Simulation summary

Task: estimate the TASK result for S on Si's site near the interface of HfO2/SiO2 on Si0.75Ge0.25(001) strained to Si (2.5 Å into the Si0.75Ge0.25 from interface 1, the upper (001) face of Si0.75Ge0.25 against SiO2) (remark: one site in one model; shallow levels aren't counted; includes a wider rearrangement of the stack).
Answer: thermodynamically stable charge state for EF at the Si0.75Ge0.25 valence band maximum 1 e and thermodynamically stable charge state at EF = E_CBM in Si0.75Ge0.25 0.00 e

Q: What does r²SCAN give for near-interface V_Si in a SiO2/Si0.75Ge0.25(110) stack (Si0.75Ge0.25 strained to Si) (z = 8.5 Å into Si0.75Ge0.25, with z = 0 at interface 2, site surrounded by 1 Ge and 3 Si nearest neighbours) (remark: one site in one model; shallow levels aren't counted; a nearby site is lower; a lower state of another sort isn't counted)?
A: The thermodynamically stable charge state for EF at the Si0.75Ge0.25 valence band maximum is 0.00 e and the thermodynamically stable charge state at EF = E_CBM in Si0.75Ge0.25 is -1 e.